Calculated properties

ZrRhNiIn (F4̄3m), Cd substitutional on In (Cd_In), 1 in 8 by r²SCAN -> substitution energy 0.6 eV
ZrTa2Si2 (P4/mbm), W substituting for Zr, 1 in 6 by optB88-vdW (remark: doubtful: it includes the strain energy of another functional's geometry) -> substitution energy 1.6 eV
Ca2CoNiN2 (Pmmm), Fe substituting for Co, 1 in 4 by r²SCAN (remark: doubtful: the cells may be in different spin or electronic states, so their differences needn't come from the stated change) -> substitution energy -0.7 eV
HfZr₃O (R3̄m), Se substitutional on O (Se_O), 1 in 7 by BEEF-vdW (remark: doubtful: it includes the strain energy of another functional's geometry) -> substitution energy 4.7 eV
CdZnO2 (I-42d), Cu substituting for Zn, 1 in 8 by vdW-DF-cx (remark: doubtful: it includes the strain energy of another functional's geometry) -> substitution energy 2.8 eV
MnCoPtZn (F4̄3m), Au substitutional on Co (Au_Co), 1 in 8 by PET-OMat-S (machine-learned potential) -> substitution energy 0.0 eV
Sr₂Pt₄GaAl₃ (C222), Ba substitutional on Sr (Ba_Sr), 1 in 6 by HSE (remark: doubtful: it includes the strain energy of another functional's geometry) -> substitution energy 0.5 eV
Y₂Ir₄CuP₃ (P4̄m2), S substitutional on P (S_P) (4-fold site), 1 in 12 by HSE (remark: doubtful: it includes the strain energy of another functional's geometry) -> substitution energy 1.1 eV
MgScNb2N4 (P2/m), O substituting for N (next to 2 Mg, 3 Nb and 1 Sc), 1 in 16 by HSE (remark: doubtful: the cells may differ in a second way, such as a distortion that only some of them made, so their differences needn't come from the stated change) -> substitution energy -3.1 eV
BaZn₂Ga₆ (P4/mmm), Al substitutional on Ga (Al_Ga) (10-fold site), 1 in 24 by SOGGA (remark: doubtful: it includes the strain energy of another functional's geometry) -> substitution energy 0.0 eV
AgCuNiSn (Ama2), Au substitutional on Cu (Au_Cu), 1 in 8 by r2SCAN-L (remark: doubtful: it includes the strain energy of another functional's geometry) -> substitution energy 0.1 eV
NbVMo₃ (C2/c), Fe substitutional on Mo (Fe_Mo) (next to 7 Mo, 6 Nb and 1 V), 1 in 18 by r2SCAN+rVV10 (remark: doubtful: it includes the strain energy of another functional's geometry) -> substitution energy 1.3 eV
ScCoSn₄ (Fmmm), Rh substitutional on Co (Rh_Co), 1 in 4 by r2SCAN+rVV10 -> substitution energy -1.4 eV
Pt3Al (P4/mbm), Zn substituting for Pt (site 2 of 3), 1 in 24 by OFR2 (remark: doubtful: it includes the strain energy of another functional's geometry) -> substitution energy -0.4 eV
chalcopyrite copper gallium diselenide, Ti substitutional on Ga (Ti_Ga), 1 in 8 by SevenNet-l3i5 (machine-learned potential) -> substitution energy -0.6 eV
SrPO3F (P21/c), H substituting for F, 1 in 4 by HSE -> substitution energy 3.7 eV